Calculated properties

Ru atom dissolved interstitially in amorphous MgAl2O4, +2 charge state, Fermi level at the middle of the gap, averaged over supercells using the most stable site in each by DD-PBE0 on r²SCAN geometries (remark: not checked against measurements; a learned potential made the glass) → formation energy with μ_Ru set to the energy of an isolated Ru atom -2.40 eV
Hf(0001)/w-Ga0.67Sc0.33N(0001)/Hf(0001) junction in short circuit, 8 cation layers thick, ordered alloy with zigzag minority-cation chains, hcp Hf strained to match the film, single domain by PBEsol with a finer k-mesh on r²SCAN+rVV10 geometries (remark: the same calculation in r2SCAN+rVV10 missed its lab check; an interface reacted; rough, as the potential in the film isn't linear; includes any change in the interface's bonding) → change in the interfacial barrier E_C − E_F on ferroelectric switching (P away from minus toward the electrode) -0.37 eV
Nb on Hf's site near the interface of monoclinic HfO2(001) on amorphous SiO2, 1.0 Å into the monoclinic HfO2 from interface 2, at a site bonded to 7 O, Fermi level at the VBM of monoclinic HfO2, against bcc Nb and hcp Hf by r²SCAN (remark: one site in one model; not checked against measurements) → E_form(q = +1) 0.03 eV, E_form(q = 0) 3.51 eV, E_form(q = -1) 7.84 eV
the reaction Al(CH3)ClF* → Al(CH3)F* + Cl* on D023-ZrAl3(110) by non-spin-polarized r²SCAN+rVV10//rev-vdW-DF2 (remark: the same calculation in rev-vdW-DF2 missed its lab check; these minima needn't be the lowest) → E_TS − E_min, with min the local minimum just before the transition state 0.172 eV, E_TS − E(local minimum just after the TS) 0.150 eV
amorphous Ga-Zn oxide (Ga:Zn = 1:2), Zn atom (bonded to 4 O; 3.36 Å from the defect) at an O vacancy (charge +2; the missing O was bonded to 1 Ga and 3 Zn; nearest metals Zn at 2.1 Å, Ga at 2.3 Å, Zn at 2.5 Å, Zn at 2.7 Å and Zn at 2.9 Å) by r²SCAN (remark: such values missed their lab check; a learned potential made the glass; includes a lasting rearrangement of the glass) → zinc-67 quadrupolar coupling C_Q -20.9 MHz, asymmetry parameter η of the electric field gradient tensor 0.70
beta-silicon nitride, C(Si)-V(Si) associate, most stable geometry for each charge state by HSE (remark: the spin is unsure; the supercell may bias an open shell's anisotropy; not checked against measurements) → slope of the defect formation energy versus biaxial strain in the (001) plane (tensile positive) for charge state 0 -90 meV/%, strain derivative of the defect formation energy for uniaxial stress along [100] (tensile strain positive), charge state 0, minimum over defect orientations -179 meV/%, strain sensitivity of the defect formation energy under [100] uniaxial tensile stress, signed maximum over orientations (q = 0) 137 meV/%
amorphous mixed oxide of indium, gallium and zinc in the atomic proportions 3:1:1, Ga atom (with a share of the trapped electrons; neighbours O at 1.93, 1.94 and 2.00 Å; nearest metal In at 2.66 Å; 2.24 Å from the defect) at an O vacancy holding one H (charge -1; as H on metal; the missing O was bonded to 2 In and 1 Ga; nearest metals In at 2.0 Å, Ga at 2.2 Å, In at 2.3 Å, In at 3.4 Å and Ga at 3.6 Å) by HSE06 on r²SCAN geometries (remark: such values missed their lab check; a learned potential made the glass; metals trap two of the electrons, and in HSE06 such forms are almost never as stable as charge +1) → ⁷¹Ga quadrupolar coupling constant C_Q 15.8 MHz, asymmetry parameter η of the electric field gradient tensor 0.26
reaction H2* + Cl* → HCl* + H* on Al-terminated RuAl(100) precovered with 5.6 Cl per nm², slab cell with a surface area of 1.07 nm² by harmonic transition-state theory on r²SCAN+rVV10//rev-vdW-DF2 (remark: the same calculation in rev-vdW-DF2 missed its lab check on clean surfaces' barriers; the search may have missed a lower arrangement of the layer) → lg(k_f/s⁻¹) at 200 °C, site-normalised, unit coverages -0.1, lg(k_f/s⁻¹) at 300 °C, site-normalised, unit coverages 2.0, lg(k_f/s⁻¹) at 400 °C, site-normalised, unit coverages 3.6